According to PBE+D3(BJ), a sheet of In6Se5S (-2% uniaxial strain along a shortest lattice vector) has a computed electronic band gap of 1.68 eV.
At the DFT (PBEsol) level, BaBPF10 (P-62m) shows a computed electronic band gap of 7.27 eV.
At the PBE0@PBE level, AlGa3In2P6 (Cm) (+1.5% uniaxial strain along [010]) shows a computed electronic band gap of 2.60 eV.
According to RPBE, Ge8S2Se3Te3 (Pmm2) has a computed electronic band gap of 0.33 eV.
According to PBEsol+D3, Ga4TeSeS2 (P3m1) has a computed electronic band gap of 0.00 eV.
According to GW (G0W0 from PBE), B4 zinc(II) oxide has a computed electronic band gap of 2.02 eV. Experimentally, it has a band gap of 3.37 eV (wurtzite, bulk).
At the LAK level, WMoO6 (P4/mmm) shows a computed electronic band gap of 0.33 eV.
At the DFT (PBE) level, Zn8S7Se (P3m1) (+1% uniaxial strain along [0001]) shows a computed electronic band gap of 1.77 eV.